DFT results

r2SCAN with hybrid band edges gives amorphous Zr0.9Ba0.1O1.9 on 4H-SiC (remark: a learned potential made the glass; this method failed a lab check: barrier for electrons) an electron barrier of 0.45 eV.

r2SCAN+rVV10 with HSE06 band edges gives monoclinic MoO2(100)/orthorhombic K2PtS2(013) (remark: this method failed a lab check: a barrier's change between two metals on one substrate) an electron barrier of 1.47 eV and a hole barrier of 0.94 eV.

r2SCAN with HSE06 band edges predicts that the YB2/ZnS(110) metal-semiconductor junction (remark: this method failed its lab check) has an electron barrier of 1.31 eV and a hole barrier of 2.05 eV.

r2SCAN with HSE06 band edges predicts that the NbSi2/InP(110) metal-semiconductor junction (remark: this method failed a lab check: a barrier's change between two contacts on one III–V crystal; this method failed a lab check: a barrier's change between two nitrides or other such compounds on Si or Ge) has an electron barrier of 0.41 eV and a hole barrier of 0.92 eV.

r2SCAN+rVV10 with HSE06 band edges gives Fm-3m Pd(111) on P63/mmc WSe2(0001) (remark: this method failed a lab check: a barrier's change between two metals on one substrate) an electron barrier of 0.86 eV and a hole barrier of 0.56 eV. In experiments on Pd on WSe2, the Schottky barrier for electrons is 0.82 eV (single crystal, 6 nm thick flake, extracted assuming 1.3 eV gap, ambipolar FET transfer characteristics) and the Schottky barrier for holes is 0.48 eV (single crystal, 6 nm thick flake, extracted assuming 1.3 eV gap, ambipolar FET transfer characteristics).

r2SCAN+rVV10 with HSE06 band edges predicts that α-Pt2Si(100)/rhombohedral CaSnF6(01-12) (remark: this method failed a lab check: a barrier's change between two metals on one substrate) has an electron barrier of 1.84 eV and a hole barrier of 6.13 eV.

r2SCAN with HSE06 band edges gives HfGe2 on InGaP2(001) (remark: this method failed a lab check: a barrier's change between two contacts on one III–V crystal; this method failed a lab check: a barrier's change between two nitrides or other such compounds on Si or Ge) an electron barrier of 0.95 eV and a hole barrier of 0.78 eV.

r2SCAN+rVV10 with HSE06 band edges gives L12 VRh3(100)/rock-salt MgO(100) (remark: this method failed a lab check: a barrier's change between two metals on one substrate) an electron barrier of 2.49 eV and a hole barrier of 4.20 eV.